Computed values

The etch step *Hf + *OH + HBr(g) → *Hf-Br + H2O(g) (HBr turning OH into H2O; once the site has reacted with 1 HBr) on unmodified (001) face of monoclinic-phase HfO2 (1.06 nm² cell) was studied in r2SCAN+rVV10 (remark: not checked against measurements; the reference surface relaxed to a lower form; the surface is metastable, as it has a lower form), where its initial-state adsorption energy E_ads (negative values indicate binding) equals -0.68 eV, its reaction energy from the separated reactants to the separated products equals -0.15 eV, its E(adsorbed products) − E(separated reactants) equals -0.61 eV and its ΔE_des of the gaseous product equals 0.46 eV.
Within r2SCAN+rVV10, wurtzite GaN with Lu on 25% of the cation sites (stress-free, one quasi-random Ga36Lu12N48 cell) (remark: not checked against measurements) is found to have a static dielectric constant perpendicular to c at fixed strain of 10.27 and a static dielectric constant along c at fixed strain of 12.32.
Within harmonic transition-state theory on r2SCAN+rVV10//rev-vdW-DF2, the surface reaction W(C2H5)Cl4_ads → W(C2H4)Cl4_ads + H_ads on single-crystal W(110) (remark: the same calculation in rev-vdW-DF2 missed its lab check on barriers) is found to have a log10(k_f/s⁻¹) at 200 °C of 6.1, a log10(k_f/s⁻¹) at 300 °C of 7.2, a log10(k_f/s⁻¹) at 400 °C of 8.0 and a log10 of the reverse reaction rate per site in s⁻¹ at unit coverages and 300 °C of -4.0.
Within RPBE on rescaled PBEsol geometries, a free-standing (110) slab, 3.05 nm thick, of Pt in Fm-3m (22 atomic layers) (remark: this method missed its lab check on elements' work functions) is found to have a workfunction ϕ of 5.15 eV.
Within r2SCAN+rVV10, substitutional Ba on the W site in 2H-WSe2 is found to have a shortest Ba–Se bond length, q = +1 of 2.78 Å and a displacement of Ba from the lattice site in charge state +1 of 0.62 Å.
Within PBE0-D3(BJ)//ωB97X-D3(BJ), the gas-phase dissociative ionization e⁻ + AlMe(SiH3) → Al(SiH3) + CH3⁺ + 2 e⁻ (remark: not checked against measurements) is found to have a thermodynamic threshold energy at 0 K of 12.17 eV.
Substitutional La on the Sc site in cubic Sc2O3 (on the 8a site with 6 O neighbours at a mean 2.12 Å) was studied in DD-RSH-CAM, where its shortest La–O bond length, q = +2 equals 2.25 Å, its displacement of La from the lattice site in charge state +2 equals 0.70 Å, its shortest La–O bond length, q = +1 equals 2.33 Å, its displacement of La from the lattice site in charge state +1 equals 0.04 Å, its shortest La–O bond length, q = 0 equals 2.34 Å and its displacement of La from the lattice site in charge state 0 equals 0.01 Å.
Within B2GP-PLYP-D3(BJ)//ωB97X-D3(BJ), gaseous MoSCl⁺ (triplet, cation of: chlorosulfidomolybdenum) (remark: the singlet is spin-contaminated, so the true gap is probably about twice this; spin-contaminated) is found to have an electronic energy difference (singlet minus triplet) of 0.06 eV.
a (001)-oriented freestanding β-Ga2O3 (C2/m) film 6 cation layers thick (indexed on a 12.2 × 3.0 × 5.8 Å cell, 2×1 cell, with 2 H2O taken up on each face per 37 Å² cell) was studied in r2SCAN on r2SCAN+rVV10 geometries (remark: the same calculation in r2SCAN+rVV10 missed its lab check), where its surface energy σ (mean of both faces, relative to the crystal and free H2O at 0 K) equals -0.2 J/m^2 and its mean H2O uptake energy per molecule, relative to the adsorbate-free film (negative if downhill) equals -2.106 eV.
An O atom (in C4H11O3Si; bonded to C and Si; accepting an H bond from O) of the adsorbed product of the step O-Si(OEt)3* + H2O → O-Si(OH)(OEt)2* + EtOH (earlier: Si(OEt)4 binds at O-H and loses OEt as EtOH) on amorphous SiO2 surface with OH at an areal density of 4.1 nm⁻² (coverage 0.69 per nm²) was studied in r2SCAN ΔSCF on r2SCAN+rVV10 geometries (remark: its lab check passed, but had no case like this; one small patch, and a learned potential made the glass; the surface is metastable, as it has a lower form; the product may have lower forms), where its binding energy E_b of the oxygen 1s level with respect to the vacuum level of the surface without adsorbates (calibrated to one measured line) equals 538.09 eV, its O 1s binding energy shift relative to the substrate peak equals -0.12 eV, its initial-state contribution to the O 1s core-level shift relative to the substrate peak equals -0.18 eV and its O 1s XPS shift due to final-state effects, measured from the substrate's own peak equals 0.06 eV.
gaseous TiCl2(OEt) (name: dichloro(ethoxo)titanium) was studied in binary-encounter-Bethe (BEB) theory on Hartree-Fock orbitals with an ωB97M-V threshold (remark: not checked against measurements; Hartree-Fock's electronic state may differ from DFT's), where its total electron ionization cross section at 10 eV equals 0.290 Å², its total electron ionization cross section at 12 eV equals 0.682 Å², its total electron ionization cross section at 15 eV equals 2.25 Å², its total electron ionization cross section at 20 eV equals 5.92 Å², its total electron ionization cross section at 30 eV equals 11.0 Å² and its total electron ionization cross section at 50 eV equals 15.3 Å².
a shorted capacitor of tetragonal (P4mm) BaTiO3 (001) between Pt(001) electrodes (13 cation planes thick, ending in BaO, fcc Pt strained to fit the film, abrupt single-domain model) was studied in r2SCAN+rVV10 (remark: not checked against measurements), where its out-of-plane zero-field polarization of the structure at the film center equals 39.1 μC/cm2, its electric displacement field at the center of the film equals 40.0 μC/cm2, its strain normal to the interface at the film's mid-thickness, taking bulk with the same in-plane lattice as zero equals 0.5 % and its mean out-of-plane polar cation–anion off-centring in the bulk material equals 0.14 Å.
an adlayer of NbCp on Si-terminated NbSi2(10-12) (2.05 nm² cell) was studied in rev-vdW-DF2 (remark: not checked against measurements; the surface itself rearranges; lies above a mixture of thinner and denser layers in rev-vdW-DF2), where its average formation energy per adsorbate with respect to solid Nb, CH4 gas and H2 gas, 4.4 adsorbates/nm² equals 4.67 eV.
the reaction SiBr3I* → SiBr2I* + Br* on Si-terminated TaSi2(10-12) was studied in optB88-vdW//rev-vdW-DF2 (remark: the same calculation in rev-vdW-DF2 missed its lab check), where its E_TS − E_IS, with the adsorbed reactant as initial state equals 0.36 eV and its apparent activation barrier, referenced to the gas-phase reactant equals -0.28 eV.
The silicon recoil atom in Si in Fd-3m (bonded to 4 Si, 144-atom cell at 0 K, kicked along [0.69 1 -0.38], 54° from pointing at a bonded neighbour, on a line that passes 1.2 Å from the Si atom 4.3 Å ahead, one trajectory after a recoil of 11.9 eV) was studied in r2SCAN molecular dynamics, where its recoil atom kinetic energy after 36.32 fs equals 3.27 eV, its recoil atom kinetic energy after 57.32 fs equals 1.18 eV and its recoil atom kinetic energy after 85.49 fs equals 0.22 eV.
the ring-opening step cyclo[C(C)CCHCHCHCH]* -> CCHCHCHCHCC* on the Ru(10-15) surface was studied in optB88-vdW//rev-vdW-DF2 (remark: the same calculation in rev-vdW-DF2 missed its lab check), where its E_TS − E_IS, with the adsorbed reactant as initial state equals 0.86 eV.